Calculated properties

We ran PBEsol on RbAlGeBr6 (#149) and found that its G_Hill is 5.09 GPa, its isotropic Young's modulus in the Voigt–Reuss–Hill (VRH) scheme is 13.65 GPa, its second-order elastic constant C11 is 27.69 GPa, its second-order elastic constant C12 is 16.60 GPa and its second-order elastic constant C13 is 9.71 GPa.
We ran MACE-MPA-0 (machine-learned potential) on BaYNO (P4/mmm) and found that its G_Hill is 59.45 GPa, its isotropic Young's modulus in the Voigt–Reuss–Hill (VRH) scheme is 148.8 GPa, its second-order elastic constant C11 is 197.4 GPa, its second-order elastic constant C12 is 68.27 GPa, its second-order elastic constant C13 is 57.38 GPa and its second-order elastic constant C33 is 148.6 GPa.
When barium palladium gold phosphide (Ba2PdAuP2) (#187) is calculated with HSE06, the G_Hill is 32.20 GPa, the isotropic Young's modulus in the Voigt–Reuss–Hill (VRH) scheme is 83.32 GPa, the second-order elastic constant C11 is 125.0 GPa, the second-order elastic constant C12 is 66.68 GPa, the second-order elastic constant C13 is 32.77 GPa and the second-order elastic constant C33 is 103.0 GPa.
We ran MACE-MPA-0 (machine-learned potential) on intermetallic Y2Au3Zn (#166) and found that its G_Hill is 25.35 GPa, its isotropic Young's modulus in the Voigt–Reuss–Hill (VRH) scheme is 68.60 GPa, its second-order elastic constant C11 is 114.6 GPa, its second-order elastic constant C12 is 61.00 GPa, its second-order elastic constant C13 is 54.93 GPa and its second-order elastic constant C33 is 128.7 GPa.
We ran SevenNet-0 (machine-learned potential) on intermetallic Na5Al2 (#166) and found that its G_Hill is 5.73 GPa, its isotropic Young's modulus in the Voigt–Reuss–Hill (VRH) scheme is 15.22 GPa, its second-order elastic constant C11 is 27.21 GPa, its second-order elastic constant C12 is 11.72 GPa, its second-order elastic constant C13 is 6.18 GPa and its second-order elastic constant C33 is 30.02 GPa.
When HfSn2GeO8 (Cmm2) is calculated with PET-OMAD-S (machine-learned potential), the G_Hill is 91.58 GPa, the isotropic Young's modulus in the Voigt–Reuss–Hill (VRH) scheme is 238.8 GPa, the Poisson's ratio (Voigt–Reuss–Hill average) is 0.304, the aggregate compressional wave velocity V_P is 6.624 km s⁻¹, the v_t (polycrystal) is 3.517 km s⁻¹ and the Debye temperature from elastic constants is 518.1 K.
We ran SevenNet-0 (machine-learned potential) on YRu2Ga2C (P4/mmm) and found that its G_Hill is 48.48 GPa, its isotropic Young's modulus in the Voigt–Reuss–Hill (VRH) scheme is 132.2 GPa, its second-order elastic constant C11 is 280.0 GPa, its second-order elastic constant C12 is 102.5 GPa, its second-order elastic constant C13 is 121.5 GPa and its second-order elastic constant C33 is 211.2 GPa.
We ran MACE-MPA-0 (machine-learned potential) on tantalum vanadium silicide (TaV2Si6) (#21) and found that its G_Hill is 149.4 GPa, its isotropic Young's modulus in the Voigt–Reuss–Hill (VRH) scheme is 363.4 GPa, its Poisson's ratio (Voigt–Reuss–Hill average) is 0.217, its aggregate compressional wave velocity V_P is 8.131 km s⁻¹, its v_t (polycrystal) is 4.890 km s⁻¹ and its Debye temperature from elastic constants is 679.1 K.
When HfRh2Co (P4/mmm) is calculated with MACE-MPA-0 (machine-learned potential), the G_Hill is 81.49 GPa, the isotropic Young's modulus in the Voigt–Reuss–Hill (VRH) scheme is 213.3 GPa, the second-order elastic constant C11 is 245.6 GPa, the second-order elastic constant C12 is 135.4 GPa, the second-order elastic constant C13 is 163.7 GPa and the second-order elastic constant C33 is 262.5 GPa.
We ran PBEsol on MgZnHg4S5Se (#8) and found that its G_Hill is 17.44 GPa, its isotropic Young's modulus in the Voigt–Reuss–Hill (VRH) scheme is 47.67 GPa, its highest zone-center phonon frequency of the computed cell is 345.1 cm^-1, its enthalpy of mixing ΔH_mix from the Cm end members MgZn5S5Se and MgHg5S5Se is 3.585 meV per atom, its Poisson's ratio (Voigt–Reuss–Hill average) is 0.367 and its aggregate compressional wave velocity V_P is 3.582 km s⁻¹.
We ran MACE-MPA-0 (machine-learned potential) on cesium beryllium arsenide (CsBeAs) (#187) and found that its G_Hill is 29.60 GPa, its isotropic Young's modulus in the Voigt–Reuss–Hill (VRH) scheme is 71.54 GPa, its second-order elastic constant C11 is 101.3 GPa, its second-order elastic constant C12 is 26.31 GPa, its second-order elastic constant C13 is 12.61 GPa and its second-order elastic constant C33 is 71.01 GPa.
We ran PET-OMat-S (machine-learned potential) on Ca3Mg3Ag5Au (Cm) and found that its G_Hill is 17.06 GPa, its isotropic Young's modulus in the Voigt–Reuss–Hill (VRH) scheme is 43.82 GPa, its highest zone-center phonon frequency of the computed cell is 234.9 cm^-1, its enthalpy of mixing ΔH_mix from the R-3m end members CaMgAu2 and CaMgAg2 is -5.597 meV per atom, its Poisson's ratio (Voigt–Reuss–Hill average) is 0.285 and its aggregate compressional wave velocity V_P is 3.185 km s⁻¹.
When Ga2S2Te (I41md) is calculated with PBEsol, the G_Hill is 20.01 GPa, the isotropic Young's modulus in the Voigt–Reuss–Hill (VRH) scheme is 48.42 GPa, the second-order elastic constant C11 is 58.92 GPa, the second-order elastic constant C12 is 13.16 GPa and the second-order elastic constant C13 is 13.56 GPa.
When Ca3AuAl3Ge2 (P-62m) is calculated with PET-OMat-S (machine-learned potential), the G_Hill is 49.91 GPa, the isotropic Young's modulus in the Voigt–Reuss–Hill (VRH) scheme is 117.9 GPa, the second-order elastic constant C11 is 115.4 GPa, the second-order elastic constant C12 is 30.67 GPa, the second-order elastic constant C13 is 31.96 GPa and the second-order elastic constant C33 is 137.6 GPa.
We ran PET-MAD-S 1.6 (machine-learned potential) on zirconium tungsten oxide (Zr3WO8) (#1) and found that its G_Hill is 90.13 GPa, its isotropic Young's modulus in the Voigt–Reuss–Hill (VRH) scheme is 234.7 GPa, its highest zone-center phonon frequency of the computed cell is 722.7 cm^-1, its Poisson's ratio (Voigt–Reuss–Hill average) is 0.302, its aggregate compressional wave velocity V_P is 6.675 km s⁻¹ and its v_t (polycrystal) is 3.554 km s⁻¹.
We ran PET-MAD-S 1.6 (machine-learned potential) on indium gallium aluminum antimonide (InGaAl2Sb4) (#115) and found that its G_Hill is 24.75 GPa, its isotropic Young's modulus in the Voigt–Reuss–Hill (VRH) scheme is 63.36 GPa, its second-order elastic constant C11 is 86.49 GPa, its second-order elastic constant C12 is 20.80 GPa, its second-order elastic constant C13 is 36.86 GPa and its second-order elastic constant C33 is 70.28 GPa.
When intermetallic Er2PdAg (#123) is calculated with PET-OMat-S (machine-learned potential), the G_Hill is 28.08 GPa, the isotropic Young's modulus in the Voigt–Reuss–Hill (VRH) scheme is 75.16 GPa, the second-order elastic constant C11 is 102.7 GPa, the second-order elastic constant C12 is 66.99 GPa, the second-order elastic constant C13 is 60.76 GPa and the second-order elastic constant C33 is 114.5 GPa.
We ran MACE-MPA-0 (machine-learned potential) on Zr3Ti3Ge2As (P-62m) and found that its G_Hill is 84.91 GPa, its isotropic Young's modulus in the Voigt–Reuss–Hill (VRH) scheme is 213.6 GPa, its second-order elastic constant C11 is 253.3 GPa, its second-order elastic constant C12 is 95.17 GPa, its second-order elastic constant C13 is 104.7 GPa and its second-order elastic constant C33 is 211.0 GPa.
When IrPTe (#198) is calculated with PET-OMAD-S (machine-learned potential), the G_Hill is 97.19 GPa, the isotropic Young's modulus in the Voigt–Reuss–Hill (VRH) scheme is 242.5 GPa, the second-order elastic constant C11 is 321.0 GPa, the second-order elastic constant C12 is 79.72 GPa, the second-order elastic constant C44 is 84.08 GPa and the Poisson's ratio (Voigt–Reuss–Hill average) is 0.248.
When Ga2Al2P3Bi (#156) is calculated with GFN1-xTB (tight binding), the G_Hill is 23.79 GPa, the isotropic Young's modulus in the Voigt–Reuss–Hill (VRH) scheme is 62.54 GPa, the second-order elastic constant C11 is 92.84 GPa, the second-order elastic constant C12 is 43.70 GPa, the second-order elastic constant C13 is 31.56 GPa and the second-order elastic constant C33 is 105.7 GPa.
We ran PET-OMat-S (machine-learned potential) on Fe2As2O7 (#12) (remark: doubtful: it relaxed to a cell whose proportions differ from the given one's by over 8%) and found that its G_Hill is 29.18 GPa, its isotropic Young's modulus in the Voigt–Reuss–Hill (VRH) scheme is 80.14 GPa, its Poisson's ratio (Voigt–Reuss–Hill average) is 0.373, its aggregate compressional wave velocity V_P is 5.723 km s⁻¹, its v_t (polycrystal) is 2.575 km s⁻¹ and its Debye temperature from elastic constants is 369.5 K.
We ran PET-OMat-S (machine-learned potential) on intermetallic Cu5NiSn2 (#139) and found that its G_Hill is 32.45 GPa, its isotropic Young's modulus in the Voigt–Reuss–Hill (VRH) scheme is 89.02 GPa, its highest zone-center phonon frequency of the computed cell is 218.6 cm^-1, its enthalpy of mixing ΔH_mix from the Pm-3m end members Ni3Sn and Cu3Sn is 0.485 meV per atom, its Poisson's ratio (Voigt–Reuss–Hill average) is 0.371 and its aggregate compressional wave velocity V_P is 4.202 km s⁻¹.
We ran PET-OMAD-S (machine-learned potential) on half-Heusler LiAlGe and found that its G_Hill is 43.98 GPa, its isotropic Young's modulus in the Voigt–Reuss–Hill (VRH) scheme is 105.7 GPa, its second-order elastic constant C11 is 110.0 GPa, its second-order elastic constant C12 is 33.42 GPa, its second-order elastic constant C44 is 48.25 GPa and its Poisson's ratio (Voigt–Reuss–Hill average) is 0.201.
When tungsten diarsenide (WAs2) (#187) is calculated with HSE06, the G_Hill is 67.00 GPa, the isotropic Young's modulus in the Voigt–Reuss–Hill (VRH) scheme is 171.1 GPa, the second-order elastic constant C11 is 179.9 GPa, the second-order elastic constant C12 is 68.81 GPa, the second-order elastic constant C13 is 90.60 GPa and the second-order elastic constant C33 is 357.9 GPa.
When barium tungsten fluoride (BaWF6) (#149) is calculated with PBEsol, the G_Hill is 6.84 GPa, the isotropic Young's modulus in the Voigt–Reuss–Hill (VRH) scheme is 18.69 GPa, the second-order elastic constant C11 is 24.54 GPa, the second-order elastic constant C12 is 18.16 GPa, the second-order elastic constant C13 is 23.65 GPa and the second-order elastic constant C33 is 47.57 GPa.
We ran PET-OMAD-S (machine-learned potential) on indium gallium aluminum antimonide (In2GaAlSb4) (#115) and found that its G_Hill is 23.27 GPa, its isotropic Young's modulus in the Voigt–Reuss–Hill (VRH) scheme is 59.41 GPa, its second-order elastic constant C11 is 80.93 GPa, its second-order elastic constant C12 is 16.97 GPa, its second-order elastic constant C13 is 34.39 GPa and its second-order elastic constant C33 is 65.26 GPa.
When Na2ZnGeSe4 (Pc) is calculated with r²SCAN, the G_Hill is 8.82 GPa, the isotropic Young's modulus in the Voigt–Reuss–Hill (VRH) scheme is 23.16 GPa, the highest zone-center phonon frequency of the computed cell is 293.4 cm^-1, the Poisson's ratio (Voigt–Reuss–Hill average) is 0.313, the aggregate compressional wave velocity V_P is 2.880 km s⁻¹ and the v_t (polycrystal) is 1.502 km s⁻¹.
When RbCsAg3AuP2 (Cm) is calculated with PET-OMat-S (machine-learned potential), the G_Hill is 3.49 GPa, the isotropic Young's modulus in the Voigt–Reuss–Hill (VRH) scheme is 10.00 GPa, the highest zone-center phonon frequency of the computed cell is 401.9 cm^-1, the enthalpy of mixing ΔH_mix from the I-4m2 end members RbCsAu4P2 and RbCsAg4P2 is -3.779 meV per atom, the Poisson's ratio (Voigt–Reuss–Hill average) is 0.431 and the aggregate compressional wave velocity V_P is 2.421 km s⁻¹.
When Li2ReBr5Cl (#1) is calculated with rVV10 (remark: not the ground state), the G_Hill is 10.38 GPa, the isotropic Young's modulus in the Voigt–Reuss–Hill (VRH) scheme is 26.44 GPa, the highest zone-center phonon frequency of the computed cell is 283.3 cm^-1, the maximum atom-resolved spin moment is 2.023 Bohr magnetons, the enthalpy of mixing ΔH_mix from the R-3 end members Li2ReCl6 and Li2ReBr6 is 2.417 meV per atom and the Poisson's ratio (Voigt–Reuss–Hill average) is 0.273.
When Ti3PtS4Se2Te2 (#1) is calculated with PET-OMat-S+D3(BJ) (machine-learned potential), the G_Hill is 25.56 GPa, the isotropic Young's modulus in the Voigt–Reuss–Hill (VRH) scheme is 63.27 GPa and the Poisson's ratio (Voigt–Reuss–Hill average) is 0.238.
We ran PET-MAD-S 1.6 (machine-learned potential) on InGa4P4Sb (#160) and found that its G_Hill is 38.35 GPa, its isotropic Young's modulus in the Voigt–Reuss–Hill (VRH) scheme is 96.89 GPa, its second-order elastic constant C11 is 124.9 GPa, its second-order elastic constant C12 is 41.61 GPa, its second-order elastic constant C13 is 34.37 GPa and its second-order elastic constant C33 is 143.7 GPa.
We ran PET-OMat-S (machine-learned potential) on Y2CoRh2Ge (C2/m) and found that its G_Hill is 46.12 GPa, its isotropic Young's modulus in the Voigt–Reuss–Hill (VRH) scheme is 123.7 GPa, its highest zone-center phonon frequency of the computed cell is 274.1 cm^-1, its enthalpy of mixing ΔH_mix from the R-3m end members Y2Rh3Ge and Y2Co3Ge is -3.989 meV per atom, its Poisson's ratio (Voigt–Reuss–Hill average) is 0.341 and its aggregate compressional wave velocity V_P is 4.810 km s⁻¹.